| Compound | System | Theory | Remark | log10 of the net turnover frequency in s⁻¹ at 150 °C, neglecting competing reactions | log10 of the net turnover frequency in s⁻¹ at 250 °C, neglecting competing reactions | log10 of the net turnover frequency in s⁻¹ at 350 °C, neglecting competing reactions | log10 of the net turnover frequency in s⁻¹ at 450 °C, neglecting competing reactions |
|---|---|---|---|---|---|---|---|
| amorphous TiO2 with 4.1 OH per nm² plus the O-MoCl4* groups left by O-H* + MoCl5 → O-MoCl4* + HCl | reaction MoCl4* + H2 → MoHCl3* + HCl, 1.46 nm² periodic slab, gas held at 10 Pa | transition-state theory on rev-vdW-DF2//r2SCAN+rVV10 | not checked against measurements; one patch of a glass that a learned potential made | -12.7 | -9.3 | -6.9 | -5.3 |